According to DFT (r2SCAN), the complex formed by oxygen-site carbon and oxygen-site carbon in ordered Hf0.5Zr0.5O2 [Pc] (polar o-phase, Hf/Zr on alternating (001) planes, q = +2, at sites O (2 Hf at 2.04–2.13 Å, 1 Zr at 2.17 Å) and O (2 Hf at 2.04–2.14 Å, 1 Zr at 2.17 Å)) (remark: such values missed their lab check, which had only other elements; the frozen core may make Hf's shifts 10 to 20% too large) has a Hf 4f binding energy shift relative to defect-free bulk in the initial-state approximation (single atom 2.1 Å from the defect centre) of 0.22 eV, a Hf 4f binding energy shift relative to defect-free bulk in the initial-state approximation (single atom 2.5 Å from the defect centre) of 0.43 eV and a Hf 4f binding energy shift relative to defect-free bulk in the initial-state approximation (single atom 3.6 Å from the defect centre) of 0.29 eV. At the DFT (r2SCAN) level, Al on Hf's site next to Si on Hf's site in monoclinic HfO2 [P21/c] (charge -1) (remark: such values missed their lab check, which had only other elements) shows a Hf 4f binding energy shift relative to defect-free bulk in the initial-state approximation (single atom 3.1 Å from the defect centre) of 0.05 eV, a Hf 4f binding energy shift relative to defect-free bulk in the initial-state approximation (single atom 3.9 Å from the defect centre) of -0.31 eV and a Hf 4f binding energy shift relative to defect-free bulk in the initial-state approximation (single atom 5.3 Å from the defect centre) of -0.45 eV. At the DFT (r2SCAN) level, hafnium-site titanium in hafnon (HfSiO4) (net charge 0 e) (remark: such values missed their lab check, which had only other elements) shows a Hf 4f binding energy shift relative to defect-free bulk in the initial-state approximation (single atom 3.6 Å from the defect centre) of -0.04 eV.